Simulation summary

HgCu5 in No. 38 by DFT-HSE06 (remark: doubtful: it includes the strain energy of another functional's geometry) → enthalpy of formation 0.08 eV per atom
BaPbIrGe2 in No. 107 by DFT-HSE06 (remark: without LO-TO splitting) → highest Γ-point phonon frequency 213 cm^-1
Sr2Pd2Al in No. 43 by SCAN → N(E) within ~0.2 eV of E_F 0.503 states/eV per atom
RbKTiCl6 in No. 82, on the lattice of RbKZrCl6 by DFT-HSE06 → theoretical band gap 3.69 eV
KBaP in No. 216 by BLYP → volume 39.6 Å3/atom
Ca2PtAu in No. 38, -1.2% uniaxial strain along [100] by CHGNet 0.3.0 (machine-learned potential) → lowest Γ-point phonon frequency excluding acoustic modes (imaginary reported as negative) 41.94 cm^-1
C11H15CuCl2N2O2 in P1, on the lattice of C11H15AuCl2N2O2 by rVV10 (remark: doubtful: the cell isn't fully relaxed) → hole effective mass (harmonic mean over directions) 3.813 m_0
C2H12In2N2 in P21/c by r2SCAN+D3(BJ) (remark: doubtful) → c lattice constant 11.68 Å, angle between the a and c axes of the conventional cell 114.9 degrees